First-principles data

orthorhombic Ba3AlHO4 in Pnma, no. 62 by DFT-r2SCAN → highest polar longitudinal frequency 837 cm-1
monoclinic Ag3PdF6 in P21/c, no. 14 by r2SCAN and HSE06 → highest polar longitudinal frequency 533 cm-1
rhombohedral SrBi2HfO6 in R3, no. 146 by DFT-r2SCAN → highest polar longitudinal frequency 634 cm-1
Ca3PN in Pnma by DFT-r2SCAN → highest polar longitudinal frequency 505 cm-1
Na4MgSi2Se6 in C2 by DFT-r2SCAN → highest polar longitudinal frequency 532 cm-1
Ti2FeNiSb2 in R3m by DFT-r2SCAN → highest polar longitudinal frequency 338 cm-1
double perovskite Ba2TmRuO6 by r2SCAN and HSE06 → highest polar longitudinal frequency 716 cm-1
monoclinic CaHfGe2O7 in C2, no. 5 by DFT-r2SCAN → highest polar longitudinal frequency 919 cm-1
triclinic V5W3O20 in P1, no. 1 by r2SCAN+U and HSE06 → highest polar longitudinal frequency 1062 cm-1
orthorhombic GeTe2F12 in Pnnm, no. 58 by DFT-r2SCAN → highest polar longitudinal frequency 700 cm-1
monoclinic Na4FeO3 in Cc, no. 9 by r2SCAN+U and HSE06 → highest polar longitudinal frequency 647 cm-1
K3B6O10Cl in R3m by DFT-r2SCAN → highest polar longitudinal frequency 1439 cm-1
double perovskite Sr2CoUO6 by r2SCAN+U and HSE06 → highest polar longitudinal frequency 684 cm-1
Co3O2(BO3) ludwigite by r2SCAN+U and HSE06 → highest polar longitudinal frequency 1364 cm-1
trigonal La6MgSn2S14 in P3, no. 143 by DFT-r2SCAN → highest polar longitudinal frequency 404 cm-1
monoclinic ZnPSeS2 in C2/m, no. 12 by r2SCAN and r2SCAN+rVV10 → highest polar longitudinal frequency 590 cm-1
BaTi(AsO4)2 in C2/m by DFT-r2SCAN → highest polar longitudinal frequency 962 cm-1
Sr2PdSn2O8 in C2/m by DFT-r2SCAN → highest polar longitudinal frequency 658 cm-1
monoclinic Pb2(C2O4)Cl2 in C2/m, no. 12 by DFT-r2SCAN → highest polar longitudinal frequency 1731 cm-1
monoclinic FeC6O4Cl2·3H2O in C2/c, no. 15 by r2SCAN+U+rVV10 and HSE06 → highest polar longitudinal frequency 3675 cm-1
triclinic Rb4SnO4 in P-1, no. 2 by DFT-r2SCAN → highest polar longitudinal frequency 647 cm-1
monoclinic Rb2Bi2(SeO3)3F2 in Cm, no. 8 by DFT-r2SCAN → highest polar longitudinal frequency 830 cm-1
orthorhombic Ca2ScAlSe5 in Cmc21, no. 36 by DFT-r2SCAN → highest polar longitudinal frequency 440 cm-1
rhombohedral MnSc2TiO6 in R3, no. 146 by r2SCAN+U and HSE06 → highest polar longitudinal frequency 753 cm-1